{"formula": "ScSe(100) (Fm-3m)/TaN(100) (Fm-3m) interface", "xc": "r²SCAN+rVV10", "work of separation per unit area [J/m²]": 1.43, "shortest distance across the interface [Å]": 2.13, "contact potential difference [eV]": -0.128}